Simulation summary

K2MgSiS4 (space group Fddd), ion: K, by: vacancy, directions: 1 by a search for hops corrected in HSE06 (with a learned potential, which alone relaxed some or all structures) => Em(V_K) along the lowest-barrier path (HSE06) 0.22 eV